According to MS0, Sn3SiC (space group Ima2) (remark: doubtful) has a mean density of states in a window of roughly ±0.2 eV centred on EF of 0.294 states/eV per atom.

According to DFT-PBEsol, NaCl-type mercury selenide (under 3 GPa pressure) has a mean density of states in a window of roughly ±0.2 eV centred on EF of 0.477 states/eV per atom and a Fermi-surface average of vF of 7.187 10⁵ m/s.

According to r2SCAN+rVV10, Ca3HgO (space group Pm-3m, cubic) (lattice fixed to that of Ca3ZnO) has a mean density of states in a window of roughly ±0.2 eV centred on EF of 0.535 states/eV per atom.

According to DFT-r2SCAN, V5Se2S2 (space group C2/m, monoclinic) (+3.6% (001) biaxial strain) has a mean density of states in a window of roughly ±0.2 eV centred on EF of 0.687 states/eV per atom, an E(ε) − E(0) of 26.64 meV atom⁻¹ and an average in-plane normal stress (+ tensile, − compressive) of 7.268 GPa.

According to DFT-HSE06, copper(II) sulfide (CuS) (space group P6_3mc, hexagonal) has a mean density of states in a window of roughly ±0.2 eV centred on EF of 0.588 states/eV per atom and a Fermi-surface average of vF of 5.455 10⁵ m/s.

According to vdW-DF-cx, IrCo3Ag (space group R3m, rhombohedral) has a mean density of states in a window of roughly ±0.2 eV centred on EF of 1.267 states/eV per atom, a spin polarization near EF of -34.71 % and a largest local spin magnetic moment μ_spin of 1.677 Bohr magnetons.

At the HSE06+D3(BJ) level, V5Se2 (space group I4/mmm, tetragonal) (applied [100]–[001] shear of +4.5%) shows a mean density of states in a window of roughly ±0.2 eV centred on EF of 0.531 states/eV per atom.

At the DFT-PBEsol level, Ti2RhCu3Al2 (space group P3m1, trigonal) shows a mean density of states in a window of roughly ±0.2 eV centred on EF of 0.604 states/eV per atom.

According to DFT-PBEsol, BaPd5 (space group F-43m, cubic) has a mean density of states in a window of roughly ±0.2 eV centred on EF of 0.758 states/eV per atom.

At the rev-vdW-DF2 level, CuSiS2Se (space group C2/m, monoclinic) shows a mean density of states in a window of roughly ±0.2 eV centred on EF of 0.581 states/eV per atom.

At the WC level, Nb2AgCo3 (space group R-3m) (remark: doubtful: the average over energy may be far from the value at the Fermi level itself, and can even change the other way) shows a mean density of states in a window of roughly ±0.2 eV centred on EF of 1.590 states/eV per atom.

According to SOGGA, PtAg3 (space group Pm-3m, cubic) has a mean density of states in a window of roughly ±0.2 eV centred on EF of 0.309 states/eV per atom, a Fermi-surface average of vF of 7.948 10⁵ m/s and an E − E(I4/mmm) of -5.12 meV atom⁻¹.

According to DFT-r2SCAN, Ti5C4N (space group Immm, orthorhombic) (+2.25% (010) biaxial strain) has a mean density of states in a window of roughly ±0.2 eV centred on EF of 0.188 states/eV per atom, an E(ε) − E(0) of 17.84 meV atom⁻¹ and an average in-plane normal stress (+ tensile, − compressive) of 12.26 GPa.

According to DFT (LDA), WNb2S2Te4 (space group P3m1) has a mean density of states in a window of roughly ±0.2 eV centred on EF of 0.956 states/eV per atom.

At the r2SCAN-L level, Rh3Zn2As (space group P-3m1, trigonal) (lattice fixed to that of Rh3Zn2Sb) shows a mean density of states in a window of roughly ±0.2 eV centred on EF of 0.413 states/eV per atom.

According to r2SCAN+SOC, MoCr3Al2C2 (space group P3m1, trigonal) (+1% (10-10) biaxial strain) has a mean density of states in a window of roughly ±0.2 eV centred on EF of 0.704 states/eV per atom.